| crystal | space group | system | functional | remark | result |
|---|---|---|---|---|---|
| the gas-phase dissociative ionization e⁻ + PO(OH) → PO + OH⁺ + 2 e⁻ | - | - | B2GP-PLYP-D3(BJ)//ωB97X-D3(BJ) | not checked against measurements | thermodynamic energy threshold E_thr at 0 K 17.59 eV |
| a free-standing (011) film of 8 cation layers cut from polar orthorhombic (Pca21) HfO2 | - | polar axis c, with 1 × (3 O replaced by 2 N) on each face per 37 Å² cell | r²SCAN+rVV10 | not checked against measurements | mean bond length of N bound to 4 cations (inside the film) 2.13 Å; mean Bader charge of N bound to 4 cations (inside the film) -1.69 e |
| amorphous In-Ga oxide (In:Ga = 3:1) | - | In atom (bonded to 6 O; 2.82 Å from the defect) at an O vacancy holding one H (charge -1; as H on metal; the missing O was bonded to 4 In; nearest metals Ga at 1.6 Å, In at 2.2 Å, In at 2.3 Å, In at 2.6 Å and In at 3.7 Å) | HSE06 on r²SCAN geometries | such values missed their lab check, which had only other elements; a learned potential made the glass; it may ionize in a larger cell; metals trap two of the electrons, and in HSE06 such forms are almost never as stable as charge +1 | ¹¹⁵In C_Q 138 MHz |
| clean p(2×2)-reconstructed Si(100) surface with asymmetric (buckled) dimers after uptake of 0.8 HF/nm² | - | 1.18 nm² supercell | r²SCAN+rVV10 | from a provisional projection | mean ICOHP for H-Si pairs where the added H binds to 1 Si -6.09 eV; average covalent bond order ICOBI between H and Si for newly added H bonded to 1 Si 0.94 |
| gas-phase reaction B(iPr)Cl2 → BCl2 + iPr | - | - | PBE0-D3(BJ) | - | B-L bond length in the reactant (L = leaving ligand, bound through C) 1.562 Å; Wiberg-Mayer bond order to the leaving group (total) 0.98; relaxed bond force constant k_relaxed for the bond that dissociates 370 N/m; total Bader charge of the departing ligand in the reactant complex -0.59 e; De to unrelaxed fragments 457 kJ mol⁻¹ |
| niobium | Im-3m, No. 229 | substrate-free layer, 1.16 nm thick, parallel to the (100) plane, thickness of 7 atomic planes | RPBE on rescaled r²SCAN geometries | not checked against measurements | energy ΔE above the bulk crystalline phase (T = 0 K) 0.431 eV/atom; energy relative to bulk, normalised to the nominal surface area (T = 0 K) 2.17 J m⁻² |
| gas-phase reaction CoCp(CO)(SMe2) → CoCp(SMe2) + CO | - | - | PBE0-D3(BJ) | this method missed its lab check; a ground state's spin is unsure | bond dissociation enthalpy, ΔH_298 128.3 kJ mol⁻¹; reaction entropy change at 298 K, 1 bar 185 J/(mol K) |
| gas-phase dissociative electron attachment e⁻ + CrCp → Cr⁻ + Cp | - | - | PBE0-D3(BJ)//ωB97X-D3(BJ) | not checked against measurements | thermodynamic energy threshold E_thr at 0 K 1.95 eV |
| layer of adsorbed SiCl on the Si-terminated IrSi(011) slab (axes labelled so that b < a < c) | - | supercell area of 1.57 nm² | rev-vdW-DF2 | - | φ (coverage 0.6 nm⁻²) 5.00 eV; average Bader charge per adsorbate at a coverage of 0.6 nm⁻² 0.60 e; φ (coverage 2.5 nm⁻²) 5.12 eV; average Bader charge per adsorbate at a coverage of 2.5 nm⁻² 0.54 e; φ (coverage 3.8 nm⁻²) 5.15 eV; average Bader charge per adsorbate at a coverage of 3.8 nm⁻² 0.53 e |
| 4H-silicon carbide | P63mc, No. 186 | C-site P (PC), 4H polytype, quasicubic carbon site, +1 charge state, defect density 1 × 10²⁰ cm⁻³, without phonon-electron scattering, orientational average | PBEsol (partly with r²SCAN force constants) + T-matrix and Boltzmann transport | the same calculation in r2SCAN missed its lab check on dopants that give free carriers; the defect's scattering is probably a little low | reduction in lattice thermal conductivity at 300 K 35 %; defect-induced thermal resistivity at 300 K 1.3 m K/kW |
| β-Si3N4 | P63/m | Cd on Si's site, net spin 2 μB at charge 0 and 1 μB at charge -1 | r2SCAN | the spin is unsure; this method missed its lab check | trap level Et − Ev (0/1-) 0.35 eV; trap depth Ec − Et (0/1-) 4.64 eV |
| F-43m InAs host with germanium incorporated at 3.7% of the arsenic lattice positions (6.6×10²⁰ cm⁻³) | - | periodic neutral dopants, pristine r2SCAN+rVV10 cell | r2SCAN | the same calculation in HSE06 missed its lab check | change in conductivity effective mass on including SOC (pristine host, rigid-band model, same hole density) 23 % |
| tungsten | Im-3m, No. 229 | Te substituting for W at the (112) coherent twin boundary | r2SCAN | - | Bader charge of Te at the site nearest the fault plane -0.58 e; nearest-neighbor distance of Te on the site nearest the fault plane 2.791 Å; Bader charge of Te far from the fault -0.56 e; nearest-neighbor distance of Te far from the fault 2.793 Å; relaxation volume far from the fault 3.4 Å^3 |
| an isolated pair of neutral Al and Au atoms | - | lowest electronic state found, spin-unrestricted | scalar-relativistic ωB97M-V | unlike r2SCAN's | net number of unpaired electrons at 0.6 Å 0.00; net number of unpaired electrons at 0.7 Å 0.00; net number of unpaired electrons at 1.2 Å 0.00 |
| gas-phase reaction GeH3(SiH3) → GeH2(SiH3) + H | - | - | a collision-limit estimate on ωB97M(2)//PBE0-D3(BJ) | not checked against measurements | log10(k∞,max/s⁻¹) at 200 °C -20.8; log10(k∞,max/s⁻¹) at 300 °C -14.1; log10(k∞,max/s⁻¹) at 400 °C -9.5 |
| gas-phase reaction e + GeOBr → GeO + Br⁺ + 2e | - | - | PBE0-D3(BJ)//ωB97X-D3(BJ) | not checked against measurements | thermodynamic energy threshold E_thr at 0 K 12.87 eV |
| V_O near the SiO2/Si0.5Ge0.5(001) interface, Si0.5Ge0.5 strained to Si | - | within a-SiO2, 4.5 Å beyond interface 2, first shell of 2 Si | HSE06 | one site in one model; one charge is only metastable; not converged with the cell's size; this method missed its lab check; includes rebonding | 1D configuration coordinate offset ΔQ, charge states +2/+1 9.2 amu^½ Å |
| B1 magnesium oxide | - | Mg vacancy (VMg), charge +2, spin 2, about D4h symmetry, nucleus: Mg with 6 O at 2.06 to 2.13 Å, 2.13 Å from the atom with the most spin, mean of 4 alike | r²SCAN on HSE06 geometries | HSE06, which gave the structure, may spread the hole too far; the isotropic part lacks core polarization | isotropic hyperfine constant a(²⁵Mg) 0.94 MHz; magnesium-25 anisotropic HFCC b defined by A∥ = a_iso + 2b 0.04 MHz |
| a-InGaZnO4 (low density, 5.24 g/cc) | - | O atom (bonded to 1 In, 1 Ga and 2 Zn; 3.61 Å from the defect) at interstitial H (charge -1; as a hydroxyl; nearest metals Ga at 2.5 Å, Ga at 2.7 Å, In at 2.7 Å, Ga at 3.3 Å and Zn at 3.3 Å) | LAK on r²SCAN geometries | such values missed their lab check; a learned potential made the glass; metals trap two of the electrons, and in HSE06 such forms are almost never as stable as charge +1; includes a lasting rearrangement of the glass | ¹⁷O quadrupolar coupling constant C_Q 2.31 MHz |
| B3 aluminum arsenide | - | Al-site Co (CoAl) | HSE06 | this method missed its lab check | maximum stable charge state, q_max 0.00 e; lowest stable charge state -1 e |
| an O vacancy in amorphous In-Ga oxide (In:Ga = 1:5) | - | 180-atom sample no. 6, Fermi level at the conduction band minimum, against ½O2 | DD-PBE0 | a learned potential made the glass; not checked against measurements | formation energy E^f[X^q] of the lowest-energy site, q = 0 2.40 eV |
| an isolated pair of neutral V and Lu atoms | - | lowest electronic state found, head-on collision, by centre-of-mass energy | scalar-relativistic MP2 | not checked against measurements; less sure, as one determinant describes the pair poorly; far from CCSD(T), as second order isn't enough | distance of closest approach at 1 eV 1.685 Å; distance of closest approach at 3 eV 1.605 Å |
| clean Ru(0001) | - | (cyclopentadienyl)trimethoxohafnium adsorbed on a full inhibitor layer of bis(dimethylamino)dimethylsilane (bound by SiMe2(NMe2)2 → SiC6H17N2* + ½ H2; 1.9 per nm²), less one molecule per cell,, surface cell area 1.57 nm² | r²SCAN+rVV10 | not checked against measurements | ΔE_ads for the molecularly adsorbed state (negative = stable) -1.68 eV |
| CuCl + HCOOH → Cu(HCOO) + HCl (gas-phase protonolysis) | - | - | CCSD(T)//ωB97X-D3(BJ) | the same calculation in ωB97M-V missed its lab check on transition metals' reaction enthalpies | H(products) − H(reactants) at 298 K 35.4 kJ mol⁻¹ |